formula  symmetry  case  method  result
V2Si2O7  Fd-3m, #227  -  HSE06  calculated widest gap near the Fermi level 3.663 eV; calculated gap between filled and empty levels 3.663 eV; largest spin moment on one atom 1.687 μB
Ba2Lu2O5  Ima2  P substituting for O (site 1 of 3), 1 in 20  DD-r²SCANH  calculated widest gap near the Fermi level 3.285 eV; calculated gap between filled and empty levels 3.285 eV; net spin moment of the cell 1 μB; largest spin moment on one atom 0.587 μB